Calculated properties

Calculations on the reaction GeCl2(g) + H* → GeHCl2* (insertion in a surface bond) at a surface Si atom on H-passivated Si(001)-2×1 (lateral cell size 2.36 nm²) with HSE06-D3(BJ)//r2SCAN+rVV10 with a CCSD(T) cluster correction (remark: not checked against measurements) yield an activation barrier (from the adsorbed state) of 1.21 eV, a transition-state energy (relative to the separated reactants) of 0.63 eV, a reverse barrier of 1.67 eV and an overall barrier (largest rise from any state to a later one) of 1.21 eV.
With HISS, we obtain for P incorporated on the O sublattice in α-Al2O3 (total spin moment of 0 μB in the +3 charge state and 1 μB in the +2 charge state, with a metastable structure in the +2 charge state) (remark: it has rearranged away from the named sites; one charge is never the lowest (negative U); one vibration describes it poorly; such values missed their lab check) a Huang Rhys factor (charge +3, from the geometry of charge +2) of 34, an effective phonon energy (charge +3, along the +3/+2 configuration coordinate) of 39 meV, a Huang Rhys factor (charge +2, from the geometry of charge +3) of 36, an effective phonon energy (charge +2, along the +3/+2 configuration coordinate) of 51 meV, an emission width at 0 K (electron capture at charge +3) of 0.56 eV and an emission width at 0 K (hole capture at charge +2) of 0.57 eV.
Calculations on the reaction AlH(CH3)I* → AlHI* + CH3* on Al-terminated Al3Ti(110) with RPBE//rev-vdW-DF2 (remark: this method puts whole depositions too far uphill) yield a reaction energy (each species adsorbed separately) of 0.34 eV.
With rev-vdW-DF2//r2SCAN+rVV10, we obtain for the removal of one surface atom as SiF4(g) on rearranged F-bearing amorphous SiO2 surface at an adsorbed HF coverage of 5.5 nm⁻² (A = 1.45 nm² per surface cell) (remark: not checked against measurements; a rebuilt layer, which a real surface needn't reach; an upper bound; one patch of a glass that a learned potential made) a removal energy (at the easiest site found, with any ligands taken from the surface) of 0.74 eV.